DFT results

Within PBEsol, a neutral Ni vacancy in NiTe2 [Pa-3] (24-atom cell) is found to have an average nearest-neighbor outward relaxation at the defect site of 0.009 Å and a largest displacement magnitude among host-lattice atoms of 0.048 Å.
Within PBE, a neutral silver vacancy in AlCu2Ag [P3m1] (periodic cell with 36 atoms) is found to have an average nearest-neighbor outward relaxation at the defect site of -0.045 Å and a largest displacement magnitude among host-lattice atoms of 0.062 Å.
Neutral antisite zinc on the gallium sublattice in GaZn2Zr [P4/mmm] (periodic cell with 32 atoms) was studied in PBEsol, where its average nearest-neighbor outward relaxation at the defect site equals -0.017 Å and its largest displacement magnitude among host-lattice atoms equals 0.038 Å.
Within PBE+D3(BJ), a neutral bismuth vacancy (site 2 of 4) in Bi2SbTe3 [P3m1] (periodic cell with 36 atoms) is found to have an average nearest-neighbor outward relaxation at the defect site of -0.070 Å and a largest displacement magnitude among host-lattice atoms of 0.220 Å.
Within r2SCAN, a neutral carbon vacancy (site 4 of 5) in MoSi4C5 [P3m1] (periodic cell with 40 atoms) is found to have an average nearest-neighbor outward relaxation at the defect site of 0.204 Å and a largest displacement magnitude among host-lattice atoms of 0.653 Å.
Within PBEsol, neutral antisite silicon on the cobalt sublattice in CoSi2 [R-3m] (-2.25% biaxial strain in the (111) plane, 24-atom supercell) is found to have an average nearest-neighbor outward relaxation at the defect site of 0.136 Å and a largest displacement magnitude among host-lattice atoms of 0.144 Å.
Within PBE, a neutral tin vacancy (next to 3 Ag and 8 Pd) in Sn4AuPd6Ag [P-3m1] (periodic cell with 36 atoms) is found to have an average nearest-neighbor outward relaxation at the defect site of -0.003 Å and a largest displacement magnitude among host-lattice atoms of 0.768 Å.
Within r2SCAN, a neutral N vacancy in LiH2N [C2] (32-atom cell) (remark: doubtful: the result may have an error that comes from the set-up or the analysis) is found to have an average nearest-neighbor outward relaxation at the defect site of -0.469 Å.
A neutral oxygen vacancy in AuRb3O2 [R-3c] (periodic cell with 24 atoms) was studied in PBE, where its average nearest-neighbor outward relaxation at the defect site equals -1.166 Å and its largest displacement magnitude among host-lattice atoms equals 1.166 Å.
Within PBEsol, a neutral tungsten vacancy (site 2 of 2) in WRu2N3 [P3m1] (periodic cell with 48 atoms) is found to have an average nearest-neighbor outward relaxation at the defect site of -0.087 Å and a largest displacement magnitude among host-lattice atoms of 0.128 Å.
Neutral antisite hafnium on the titanium sublattice in TiZr2HfN4 [P4/mmm] (periodic cell with 32 atoms) was studied in r2SCAN, where its average nearest-neighbor outward relaxation at the defect site equals -0.011 Å and its largest displacement magnitude among host-lattice atoms equals 0.032 Å.
A neutral O vacancy (next to 1 Ir and 2 Ti) in TiIrO4 [Cmmm] (24-atom cell) was studied in r2SCAN, where its average nearest-neighbor outward relaxation at the defect site equals -0.026 Å and its largest displacement magnitude among host-lattice atoms equals 0.513 Å.
A neutral C vacancy (next to 3 Si and 1 Sn) in GeSi2C2Sn [Cm] (36-atom cell) was studied in r2SCAN, where its average nearest-neighbor outward relaxation at the defect site equals -0.075 Å and its largest displacement magnitude among host-lattice atoms equals 0.471 Å.
A neutral tantalum vacancy in TaWS4 [P-3m1] (periodic cell with 48 atoms) was studied in PBE+D3(BJ), where its average nearest-neighbor outward relaxation at the defect site equals 0.023 Å and its largest displacement magnitude among host-lattice atoms equals 0.069 Å.
A neutral N vacancy (next to 3 Sc and 3 Y) in Y2Sc3N5 [C2/m] (30-atom cell) was studied in PBEsol, where its average nearest-neighbor outward relaxation at the defect site equals 0.090 Å and its largest displacement magnitude among host-lattice atoms equals 0.127 Å.
A neutral Hf vacancy (next to 6 S) in HfZrS3Se [P3m1] (36-atom cell) was studied in PBE+D3(BJ), where its average nearest-neighbor outward relaxation at the defect site equals -0.245 Å and its largest displacement magnitude among host-lattice atoms equals 0.945 Å.